DFT results

r2SCAN+rVV10 run on 4H-SiC(000-1) with single-bilayer steps and hydrogen passivation everywhere but the reaction site, reaction H(g) + CH3* → CH4(g) (abstraction by a radical) at a surface Si atom at a step's edge, H on an adjacent Si, 2.62 nm² surface cell finished: change in the reaction energy on including ZPE, for separated reactants going to separated products = 0.20 eV
r2SCAN+rVV10 run on bare monoclinic HfO2(-111), reaction HfCp(NMe2)3 → Hf(C5H5)(NMe2)2* + NMe2* (dissociative adsorption), 1.31 nm² cell finished: Hf-O internuclear distance across the new bond in the optimized product structure = 2.06 angstrom, N-Hf internuclear distance across the new bond in the optimized product structure = 2.10 angstrom
scalar-relativistic LDA run on Cr–Au pair (neutral atoms, isolated), lowest electronic state found, relative to the separated-atom limit (remark: not checked against measurements) finished: interatomic potential energy U(r) at r = 2.2 Å = -2.672 eV
LAK ΔSCF on r2SCAN geometries run on amorphous Ga2O3, Ga atom (neighbours O at 1.84, 1.91, 1.97 and 2.01 Å; H at 1.71 Å; nearest metal Ga at 2.85 Å; 1.71 Å from the defect) at an O vacancy holding two H (charge +2; as one H on metal and a hydroxyl; the missing O was bonded to 3 Ga; nearest metals Ga at 1.8 Å, Ga at 1.9 Å, Ga at 2.4 Å, Ga at 3.1 Å and Ga at 3.5 Å) (remark: not checked against measurements; a learned potential made the glass; without the cell's charged background, about 0.2 eV higher per unit of positive charge) finished: Ga 2p BE shift vs. mean Ga BE of the defect-free film = 0.51 eV
PBEsol on rescaled r2SCAN geometries run on cubic Cu (space group Fm-3m), pair of substitutional magnesium (replacing copper) and interstitial hydrogen atoms, cell with 108 lattice sites, defect–defect distance 3.09 Å, 3 bridging host atoms, H 6-fold coordinated to Cu (remark: not checked against measurements) finished: binding energy Eb (positive values indicate an attractive interaction) = 0.012 eV
RPBE run on CaF2-type CoSi2, Vac_Co-In_Co, in the lowest-energy configuration along its migration path (remark: not checked against measurements) finished: relaxation volume = 13.0 Å³
LAK on r2SCAN geometries run on amorphous InGaZnO4, Ga atom (neighbours O at 1.81, 1.85 and 1.87 Å; nearest metal Ga at 3.10 Å; 1.8 Å from the defect) with the most spin in its sphere at an O vacancy (charge +1; the missing O was bonded to 1 In, 1 Ga and 2 Zn; nearest metals Ga at 1.8 Å, Zn at 2.1 Å, Zn at 2.1 Å, In at 2.7 Å and In at 3.2 Å) (remark: a learned potential made the glass; this form is never the stable one in HSE06) finished: atomic s spin population ρs in the PAW sphere = 0.063 electrons, p contribution to the atom's net spin in its projector augmented-wave (PAW) sphere = 0.076 electrons, d-orbital spin population in the atom's PAW sphere = 0.012 electrons
B3LYP-D4/C-PCM run on Si-O scission by HF2⁻(aq) in Si(OH)3-OHf(OH)3 (Hf silicate cluster), plus 3 explicit H2O, etchant conc. 1 M, proceeding associatively (remark: this method missed its lab check; the metal has fewer neighbors than in many solids, so may react far more easily than its film; the metal may hold too few waters; forms with a further bridge, which can be much lower, were left out) finished: Gibbs free energy increase at 25 °C between the two points that define the ωB97M-V barrier = 67.3 kJ/mol
r2SCAN run on amorphous In-Ga-Zn-O (In:Ga:Zn = 10:1:1), In atom (bonded to 6 O; 2.71 Å from the defect) at interstitial H (charge +1; as a hydroxyl; nearest metals In at 2.5 Å, In at 2.6 Å, In at 2.7 Å, In at 2.9 Å and In at 3.1 Å) (remark: not checked against measurements; a learned potential made the glass; includes a lasting rearrangement of the glass; without the cell's charged background, about 0.2 eV higher per unit of positive charge; with the core hole its sign may differ) finished: initial-state ΔBE(In 1s) vs. the In mean in the defect-free film = -0.27 eV, initial-state In 1s core-level binding energy shift relative to the same atom in the defect-free structure = 0.08 eV
r2SCAN+rVV10 run on amorphous Al2O3 with 7.2 OH/nm², reaction MoOF4 → MoOF3* + F* at a full inhibitor layer of bis(dimethylamino)dimethylsilane (bound by SiMe2(NMe2)2 + H* → SiC4H12N* + C2H7N; 1.8 per nm²), 1.11 nm² periodic slab model (remark: not checked against measurements; one patch of a glass that a learned potential made; the slab has a lower form; the top may be a constrained point on the way into the layer) finished: TS energy relative to separated reactants = -0.39 eV, change in transition-state energy on inhibition, inhibited minus uninhibited, most favourable site on each surface = 0.30 eV
RPBE//rev-vdW-DF2 run on AlCl2F adsorbed on the Al-terminated Al3Ti(110) surface (remark: the same calculation in rev-vdW-DF2 missed its lab check) finished: ΔE_ads (negative for stable adsorption) = -1.37 eV, formation energy ΔEf with respect to solid aluminum and gaseous HCl, HF and H2 = -4.48 eV
a mean-field microkinetic model on RPBE//rev-vdW-DF2 (worse than guessing on published processes) run on thermal ALD growth of IrSi on the Si-terminated IrSi(011) surface (indexed with b < a < c) from sequential pulses of Ir(acac)(CO)2 and then SiH4, doses: 10 Pa for 2 s then 100 Pa for 10 s, with 5 s purges, acac: acetylacetonate (remark: this model missed its lab check; growth from the precursor alone may be false; the precursor already loosens a ligand as it lands; the model has no sink for the precursor's carbon, so any that stays limits growth; saturation is unsure, as dense layers rebuild the surface; self-limited growth, off the film's composition) finished: net Ir growth per cycle at 400 °C = 5.3 atoms/nm², net Si growth per cycle at 400 °C = 8.9 atoms/nm²
ωB97M-V with measured sublimation enthalpies and rev-vdW-DF2's formation energy of the solid run on reaction 6 Al(C2H5)3(g) + Ru(CO)4(g) → RuAl6(s) + 9 C2H4(g) + 9 C2H6(g) + 4 CO(g) (remark: this method missed its lab check) finished: reaction enthalpy ΔH at T = 298 K = -0.21 eV
r2SCAN+rVV10 run on (110) surface of rhodium (remark: the slab's magnetism may be an artefact) finished: work function φ = 4.71 eV
harmonic transition-state theory on r2SCAN+rVV10//rev-vdW-DF2 run on SiH(CH3)2(ads) → Si(CH3)2(ads) + H(ads) on the Mo(110) surface (remark: the same calculation in rev-vdW-DF2 missed its lab check on barriers) finished: 200 °C forward rate constant, log10(k/s⁻¹) = 12.5, 300 °C forward rate constant, log10(k/s⁻¹) = 12.7, 400 °C forward rate constant, log10(k/s⁻¹) = 12.9, common logarithm of the rate constant of the back reaction in s⁻¹ per site, at 300 °C and unit coverages = 10.6
ωB97X-D3(BJ) run on gaseous MoCpCl2⁻, triplet, anion of: dichloro(cyclopentadienyl)molybdenum finished: Hirshfeld spin population per Cl atom = 0.10
PBE0-D4//rev-vdW-DF2 run on solid Hf(C11H19NSi)Cl2 (C11H19NSi has SMILES CC(C)(C)[N-][Si](C)(C)c1ccc[cH-]1), P-1 molecular crystal, 2 f.u. per primitive unit cell, hypothetical packing using the Ti analogue as template, disorder reduced to one ordered configuration (remark: the same calculation in rev-vdW-DF2 missed its lab check on differences between like compounds) finished: static sublimation energy without vibrational contributions = 92.4 kJ/mol, molar enthalpy of sublimation at T = 298 K, taken as the electronic sublimation energy minus 2RT = 87.4 kJ/mol, D4 vdW part of the vibrationless sublimation energy = 95.8 kJ/mol
RPBE + dilute-defect thermodynamics run on OsAl (space group Pm-3m), Al on Os's site (remark: not checked against measurements; uses lower magnetic states in which it wasn't relaxed) finished: apparent activation energy of defect formation at 300 °C in the perfectly stoichiometric compound = 1.03 eV, apparent activation energy of defect formation at 300 °C for a 0.2 at.% Al excess = 0.00 eV, apparent activation energy of defect formation at 300 °C for a 0.2 at.% Os excess = 2.05 eV
scalar-relativistic r2SCAN run on Ne–Ba pair (neutral atoms, isolated), lowest electronic state found, relative to the separated-atom limit (remark: not checked against measurements) finished: interatomic potential energy U(r) at r = 0.2 Å = 9816.3 eV, interatomic potential energy U(r) at r = 0.25 Å = 6044.5 eV, interatomic potential energy U(r) at r = 0.3 Å = 4013.0 eV, interatomic potential energy U(r) at r = 0.4 Å = 1979.1 eV, interatomic potential energy U(r) at r = 0.45 Å = 1428.9 eV, interatomic potential energy U(r) at r = 0.5 Å = 1056.8 eV
optB86b-vdW run on stack of MoSe2, MoSe2 and WSe2 (bottom to top) in AbA CaC BcB stacking, stacking listed bottom to top, anions in uppercase, layers strained to a common in-plane lattice constant (remark: not checked against measurements) finished: valence-band maximum (VBM) vs. vacuum above the slab = -5.123 eV, conduction band minimum relative to the top vacuum level = -4.042 eV
PBEsol on HSE06 geometries run on alpha-quartz O2Si (space group P3_221), O_i-Zr_Si, charge +2, spin 1, about C1 symmetry, nucleus: O with 1 O at 1.22 Å and 1 Si at 1.91 Å, 1.22 Å from the atom with the most spin finished: ¹⁷O hyperfine coupling (Axx + Ayy + Azz)/3 = -27.2 MHz, anisotropic ¹⁷O hyperfine coupling constant b (A∥ = a + 2b) = 30.9 MHz, eQV_zz/h at the ¹⁷O nucleus = -9.62 MHz, Voronoi spin population of the atom = 0.689 electrons
scalar-relativistic r2SCAN run on Sc–Bi pair (neutral atoms, isolated), lowest state identified, spin-unrestricted SCF finished: number of excess majority-spin electrons at a distance of 1.3 Å = 2, number of excess majority-spin electrons at a distance of 1.4 Å = 2, number of excess majority-spin electrons at a distance of 1.5 Å = 2, number of excess majority-spin electrons at a distance of 1.6 Å = 2, number of excess majority-spin electrons at a distance of 2 Å = 0.00, number of excess majority-spin electrons at a distance of 2.2 Å = 0.00
r2SCAN run on amorphous ternary oxide containing gallium and zinc in a mole ratio of 1 to 1, Zn atom (bonded to 4 O; 3.16 Å from the defect) at interstitial H (charge -1; as a hydroxyl; nearest metals Ga at 2.4 Å, Zn at 2.4 Å, Zn at 2.7 Å, Zn at 3.1 Å and Zn at 3.2 Å) (remark: not checked against measurements; a learned potential made the glass; metals trap two of the electrons, and in HSE06 such forms are almost never as stable as charge +1; includes a lasting rearrangement of the glass; without the cell's charged background, about 0.2 eV higher per unit of positive charge; with the core hole its sign may differ) finished: initial-state ΔBE(Zn 1s) vs. the Zn mean in the defect-free film = 0.41 eV, initial-state Zn 1s core-level binding energy shift relative to the same atom in the defect-free structure = 0.05 eV
ωB97X-D3(BJ) run on gaseous InCl2(NH2), name: amidodichloroindium finished: zero-point energy correction = 0.748 eV, lowest harmonic vibrational wavenumber = 92 cm^-1, highest normal-mode frequency (harmonic) = 3696 cm^-1
HSE06 run on Zn/Ti co-substituted wurtzite AlN with cation-site fractions of 12.5% Zn and 12.5% Ti, fully relaxed, single Al36Zn6Ti6N48 SQS (remark: not checked against measurements) finished: lattice parameter a = 3.156 angstrom, lattice parameter c = 5.001 angstrom
r2SCAN+rVV10 run on ZrO2 in the tetragonal P42/nmc structure with Yb replacing 18.8% of the cations, charge-balanced by vacancies on 4.69% of the O sites, fully relaxed, single Zr26Yb6O61 SQS (remark: nearer to cubic than to tetragonal) finished: effective coordination of Yb atoms = 7.7, mean bond distance of Yb to its bonded neighbours = 2.298 angstrom, effective coordination of Zr atoms = 6.8, mean bond distance of Zr to its bonded neighbours = 2.155 angstrom, effective coordination of O atoms = 3.6, mean bond distance of O to its bonded neighbours = 2.178 angstrom
r2SCAN+rVV10 run on GaCl3 on the unhydroxylated clean wz-ZnO(10-10) surface, coverage 0.75 × 10¹⁴ cm⁻², molecular state finished: net atoms-in-molecules (Bader) charge on the adsorbate = -0.01 e, vacuum level shift upon adsorption = 0.33 eV
PBEsol ΔSCF on r2SCAN+rVV10 geometries run on bare C54-TiSi2(001), C atom (bonded to 3 H and C) of intact adsorbed C2H6, coverage 0.64 per nm² (remark: its lab check passed, but had no case like this; the thin slab distorts; the surface is metastable, as it has a lower form) finished: carbon 1s electron binding energy below the Fermi level after calibration against a single experimental peak = 285.47 eV
r2SCAN+rVV10 run on 4-atom Mo nucleus on a W(110) substrate, lowest in energy among the heaped or upright isomers finished: minimum Mo–Mo distance within the cluster = 2.31 angstrom, d_min to surface W = 2.52 angstrom, net Bader charge of the cluster = 0.16 e, sum of the Hirshfeld spin moments of the cluster atoms = 0.4 μ_B, cluster–support adhesion energy, E_adh (gas-phase cluster fixed in the adsorbed geometry as reference, positive for binding) = 13.85 eV
scalar-relativistic r2SCAN run on Mg–Cd pair (neutral atoms, isolated), lowest electronic state found, relative to the separated-atom limit (remark: not checked against measurements) finished: interatomic potential energy U(r) at r = 1.8 Å = 5.519 eV, interatomic potential energy U(r) at r = 2 Å = 2.936 eV, interatomic potential energy U(r) at r = 2.2 Å = 1.514 eV, interatomic potential energy U(r) at r = 2.4 Å = 0.723 eV, interatomic potential energy U(r) at r = 2.6 Å = 0.291 eV, interatomic potential energy U(r) at r = 2.8 Å = 0.065 eV
transition-state theory on CCSD(T)//PBE0-D3(BJ) run on gas-phase reaction GaCl2(OiPr) → GaHCl2 + Me2CO (remark: not checked against measurements) finished: common logarithm of the unimolecular rate coefficient in the high-pressure limit (s⁻¹), 200 °C = -1.1, common logarithm of the unimolecular rate coefficient in the high-pressure limit (s⁻¹), 300 °C = 1.3, common logarithm of the unimolecular rate coefficient in the high-pressure limit (s⁻¹), 400 °C = 3.1
transition-state theory on r2SCAN+rVV10 run on Cu2O(100) with 5.6 bridging OH per nm² (a model of copper's native oxide), carrying the product of O-H* + RuO4 → O-RuO3(OH)*, reaction RuO3(OH)* + H2 → RuHO3* + H2O, 10 Pa gas pressure, 1.43 nm² cell (remark: not checked against measurements; a higher saddle may lie on the way; a lower path may exist; a spin crossing wasn't calculated; its electronic state is in doubt; the precursor's own reaction is doubtful; with estimated vibrations) finished: log10 of the prefactor of the reaction from the adsorbed state in s⁻¹ at 250 °C = 10.8, log10(k/s⁻¹) from the adsorbed state at 250 °C = -0.1